VAl28 (I-43m) | DFT-r2SCAN | density of states at the Fermi energy: 0.44 per eV per atom
Ba2SrO3 (Immm) | DFT-r2SCAN | E_hull: 21 meV atom⁻¹ | crystal binding energy relative to isolated atoms: 5.21 eV per atom | crystallographic density D_x: 5.71 g/cm^3
Y2TiPt4Ge3 (P-4m2) | DFT-r2SCAN | Y 4d orbital occupancy per atom: 2.0 | occupied Y 4d band centre relative to E_F: -2.69 eV | Ti 3d orbital occupancy per atom: 2.8 | occupied Ti 3d band centre relative to E_F: -2.20 eV | Pt 5d orbital occupancy per atom: 8.9 | occupied Pt 5d band centre relative to E_F: -4.15 eV
Eu3Ga4Ge6 (C2/m) | DFT-r2SCAN | formation energy per atom: -0.5 eV per atom
BaCuRuO5 (C2/c) | r2SCAN+U | Bader partial charge averaged over Ba sites: 1.64 e | Bader partial charge averaged over Cu sites: 1.15 e | Bader partial charge averaged over Ru sites: 2.26 e | Bader partial charge averaged over O sites: -1.01 e
CrPdAu2 (P4/mmm) | DFT-r2SCAN | shear modulus μ: 38.7 GPa | modulus of elasticity in tension: 107 GPa | transverse contraction ratio: 0.38 | crystallographic density D_x: 14.1 g/cm^3 | modulus of hydrostatic compression: 146 GPa | elastic anisotropy (universal index): 2.3
Y2CoGe3 (Pmm2) | DFT-r2SCAN | formation energy per atom: -0.7 eV per atom
Ba2Ag2NpS5 (C2/m) | r2SCAN+rVV10 | electron effective mass along a direction 13° from the reciprocal axis c*: 3.0 m0 | effective electron mass in the b direction: 5.4 m0 | electron effective mass at 13° from the a axis: 8.6 m0
Fe5Ni6Ge (Immm) | DFT-r2SCAN | shear modulus μ: 79.1 GPa | modulus of elasticity in tension: 208 GPa | transverse contraction ratio: 0.31 | crystallographic density D_x: 8.59 g/cm^3 | modulus of hydrostatic compression: 181 GPa | elastic anisotropy (universal index): 1.1
Tl2FePd3S6 (P-3m1) | DFT-HSE06 | computed smallest direct band-gap energy E_g,dir: 0.97 eV | computed fundamental gap including spin–orbit effects: 0.88 eV
CaBi6O4(AsO4)4 (P-1) | DFT-r2SCAN | effective mass of electrons: 1.30 m0
GdY2N3 (P-3m1) | DFT-r2SCAN | mean Gd spin moment together with the spin it induces in its surroundings: 7 μ_B
Tutton salt Rb2Co(SO4)2·6H2O | DFT-HSE06 | computed band-gap energy: 5.1 eV
Sr2Pd3As3 (Immm) | DFT-r2SCAN | elastic constant C11: 147 GPa | elastic constant C12: 43.3 GPa | elastic constant C13: 78.1 GPa | elastic constant C22: 119 GPa | elastic constant C23: 56.2 GPa | elastic constant C33: 148 GPa
Ti4Fe2Ga5 (P2/m) | DFT-r2SCAN | distance between the nearest titanium and iron atoms: 2.41 Å | distance between the nearest iron and gallium atoms: 2.51 Å | shortest Ga–Ga bond length: 2.63 Å
Rb3K4AgBr8 (C2/m) | r2SCAN+rVV10 | energy spacing of the two uppermost valence bands: 0.26 eV
Hf2Al3 (P4/m) | DFT-r2SCAN | atomic volume: 18 Å3/atom
Cu2HgO4 (I4_1/a) | DFT-r2SCAN | in-plane (ab) electron effective mass: 1.2 m0 | effective electron mass in the c direction: 2.7 m0
Mg3Zn4Al2 (C2/m) | DFT-r2SCAN | imaginary part of the interband dielectric function at 0.5 eV: 106 | imaginary part of the interband dielectric function at 0.75 eV: 61 | imaginary part of the interband dielectric function at 1 eV: 35 | imaginary part of the interband dielectric function at 1.25 eV: 25 | imaginary part of the interband dielectric function at 1.5 eV: 33 | imaginary part of the interband dielectric function at 2 eV: 36
Na3BiSiO4(CO3) (P2_1/m) | DFT-r2SCAN | electron effective mass for density of states calculations: 2.3 m0 | N_C (300 K): 8.6e+19 cm^-3 | energy separation to the next conduction band: 0.12 eV | valence-band hole effective mass: 0.96 m0 | density-of-states mass m_d* for holes: 3.8 m0 | effective density of states for holes at T = 300 K: 1.9e+20 cm^-3
Tb2Au2Sn (P4/mbm) | DFT-r2SCAN | width of the hyperbolic frequency range: 0.00 eV | absorptive part ε_2 of the interband dielectric function averaged from 800 to 2500 nm: 37
Ti2NbSb2 (Cmc2_1) | DFT-r2SCAN | electronic density of states N(E_F) with SO coupling: 0.79 per eV per atom
NiPt (Pmma) | DFT-r2SCAN | distance between the nearest nickel and platinum atoms: 2.60 Å
Ta3Al2Si4 (C2) | DFT-r2SCAN | resistivity–mean free path product along the worst axis: 33.8 ×10⁻¹⁶ Ω m²
TiCo3B2 (P6/mmm) | DFT-r2SCAN | unscreened Drude ħω_p: 4.02 eV | minimum principal-axis bare plasma energy ħω_p,min: 2.41 eV | lowest plasmon energy: 17.20 eV | localized surface plasmon resonance quality factor −ε_1/ε_2 at 633 nm: 0.13 | total solar absorptance of an opaque surface: 39 % | visible transmittance T_vis at a film thickness of 10 nm: 22 %
Sc2ZrCo9 (R-3m) | DFT-r2SCAN | Zr quadrupolar coupling magnitude: 35.6 MHz | highest zero-field quadrupole resonance frequency of the Zr nuclei: 10.7 MHz
NbIrP (P-62m) | DFT-r2SCAN | distance between the nearest iridium and phosphorus atoms: 2.31 Å | distance between the nearest niobium and phosphorus atoms: 2.48 Å
KPdPuS3 (Cmcm) | DFT-r2SCAN | K 3p orbital occupancy per atom: 6.0 | VBM-referenced center of mass of the occupied K 3p partial DOS: -14.00 eV | Pd 4d orbital occupancy per atom: 9.0 | VBM-referenced center of mass of the occupied Pd 4d partial DOS: -2.75 eV | Pu 6d orbital occupancy per atom: 2.5 | Pu 5f orbital occupancy per atom: 5.2
Y2Zn12Ga5 (R-3m) | DFT-r2SCAN | formation energy per atom: -0.2 eV per atom
KNiAsO4 (R-3) | r2SCAN+U | elastic constant C11: 136 GPa | elastic constant C12: 53.3 GPa | elastic constant C13: 33.1 GPa | elastic constant C33: 117 GPa | elastic constant C44: 19.1 GPa | elastic constant C14: 2.1 GPa
Cs2TmNpSe4 (P2/m) | r2SCAN+rVV10 (remark: 4f levels left out) | computed band-gap energy: 0.6 eV
Ti3C2S (P6_3/mmc) | DFT-r2SCAN | elastic constant C11: 405 GPa | elastic constant C12: 100 GPa | elastic constant C13: 116 GPa | elastic constant C33: 399 GPa | elastic constant C44: 168 GPa